First-principles data

* amorphous InGaZnO4, In atom (bonded to 5 O; 2.48 Å from the defect) at interstitial H (charge +1; as a hydroxyl; nearest metals Zn at 2.3 Å, In at 2.5 Å, In at 2.6 Å, Ga at 2.8 Å and Zn at 3.0 Å): HSE06 on r²SCAN geometries (remark: such values missed their lab check, which had only other elements; a learned potential made the glass) ¹¹⁵In nuclear quadrupole coupling constant (C_Q) 289 MHz